Q: What does SOGGA give for a Cd-on-Zn substitution (Cd$_\text{Zn}$) in antiperovskite Co$_{3}$ZnC (25% Cd)?
A: The electronic density of states near the Fermi level (within about 0.4 eV) is 1.024 states/eV per atom, the degree of spin polarisation around E$_{F}$ is -27.95 %, the total magnetic moment per cell is 4.126 μ_B and the largest single-site spin moment (m$_{max}$) is 0.373 μ_B.

Q: What does DFT (LDA) give for the (110) facet of Sb3 Y2 Zr1 (I4/mmm) (12.0 Å film)?
A: The electronic density of states near the Fermi level (within about 0.2 eV) is 0.344 states/eV per atom.

Task: estimate the DFT (LDA) result for a Tl-on-In substitution (Tl$_\text{In}$) in hexagonal yttrium indium oxide (P6$_{3}$cm) (1 in 6) (remark: doubtful: it includes the strain energy of another functional's geometry).
Answer: substitutional energy 2.42 eV

Task: estimate the MS0 result for a (100)-cut slab of Mo1 Ta3 W2 (about 8 Å thick (on the ordered crystal's own axes)).
Answer: calculated energy band gap 0.00 eV

Q: What does r2SCAN+rVV10 give for the (100) facet of silver gallium oxide (Pna2$_{1}$) (10.9 Å film)?
A: The CBM depth below vacuum is 5.20 eV.

Q: What does vdW-DF2 give for a neutral vacancy on the Mg sublattice (V$_\text{Mg}$) (site 1 of 3) in Cd3 Mg3 Se4 Te2 (P1) (24-atom cell) (remark: doubtful: the moment doesn't fit the electron count, so bands are partly filled on this k-mesh)?
A: The total magnetic moment per cell is 1.332 μ_B and the largest single-site spin moment (m$_{max}$) is 0.346 μ_B.

Task: estimate the DFT (PBEsol) result for PdSi7O16 (P1) (far pair).
Answer: total magnetic moment per cell 4 μ_B and largest single-site spin moment (m$_{max}$) 0.725 μ_B

Task: estimate the hybrid DFT (HSE06) result for the (001) facet of Ge2 Sn1 (I4$_{1}$/amd) (13.5 Å film, hydrogen-capped) (remark: doubtful: it includes the strain energy of another functional's geometry).
Answer: E$_{surf}$ with the bulk solid and H$_{2}$ molecules as reference states 0.455 J/m2

Task: estimate the DFT (r2SCAN) result for the (100) surface of RhCoP (P4/nmm) (3.5 Å film).
Answer: E$_{surf}$ 1.90 J/m2

Task: estimate the DFT (r2SCAN) result for a Ga-on-Sn substitution (Ga$_\text{Sn}$) in Cd1 P1 Sb1 Sn1 (P1) (1 in 10).
Answer: unit-cell parameter a 6.238 Å, b 6.223 Å, c 7.423 Å, average distance from the dopant site to its 4 nearest neighbors 2.522 Å and volume change per atom -1.284 %

Task: estimate the r2SCAN+rVV10 result for the (110) facet of Pd2 Ti3 (P4/mmm) (6.0 Å film) (remark: doubtful: it includes the strain energy of another functional's geometry).
Answer: E$_{surf}$ 2.10 J/m2

Task: estimate the DFT (r2SCAN) result for the (110) facet of Ag1 Mg2 Y3 (P4/mmm) (5.2 Å film).
Answer: work function φ 3.61 eV

Task: estimate the PET-OMAD-S (machine-learned potential) result for a neutral La interstitial (La$_\text{i}$) in Bi8 La4 Zn3 (Fmm2) (30-atom cell, from the pure elements).
Answer: defect formation energy 0.27 eV

Q: What does r2SCAN+rVV10 give for a sheet of NpO2F2 (R-3m) (1 layer) (remark: doubtful)?
A: The work function φ is 7.58 eV.

Task: estimate the HSEsol result for a K-on-Th substitution (K$_\text{Th}$) in Mg2 Th1 (Fd$\bar{3}$m) (1 in 8).
Answer: electronic density of states near the Fermi level (within about 0.4 eV) 0.778 states/eV per atom

Task: estimate the DFT (PBEsol) result for Au4 Sc1 (I4/m).
Answer: bulk modulus K 157 GPa

Task: estimate the DFT (PBEsol) result for Fe3 Ni2 (Pmna).
Answer: unit-cell parameter a 4.007 Å, b 2.429 Å, c 11.28 Å, mass density 8.619 g/cm³, ⟨d$_{NN}$⟩ 2.354 Å and minimum interatomic distance 2.303 Å

Q: What does DFT (LDA) give for the (001) facet of Cu1 Sb1 Ti1 (I4/mmm) (6.7 Å film)?
A: The electronic density of states near the Fermi level (within about 0.2 eV) is 0.908 states/eV per atom.

Q: What does GW (G0W0@r2SCAN) give for Ge4 Ni3 Pt1 Ti4 (P$\bar{4}$3m)?
A: The calculated energy band gap is 0.80 eV.

Q: What does DFT (PBEsol) give for B2 C1 Co2 Tm1 (I4/mmm)?
A: The magnetic moment per atom is 0.36 μ_B/atom.
Experimentally, B2 C1 Co2 Tm1 (phase not stated) has a saturation moment per atom of 0.75 μB (0.65 K, at 15 T).

Task: estimate the DFT (r2SCAN) result for Ag1 Au1 La4 Si4 (Cm).
Answer: calculated energy band gap 0.00 eV

Q: What does MACE-MPA-0 (machine-learned potential) give for Hg2 Mg1 Se5 Zn2 (I$\bar{4}$m2)?
A: The volume is 27.2 Å3/atom.

Task: estimate the DFT (PBEsol) result for an As-on-S substitution (As$_\text{S}$) (site 3 of 3) in Pb6 S5 Se1 (Pmmm) (1 in 10).
Answer: substitutional energy 1.65 eV

Task: estimate the DFT (r2SCAN) result for ScZrTiNbC4 (Imma).
Answer: heat of formation -0.86 eV atom⁻¹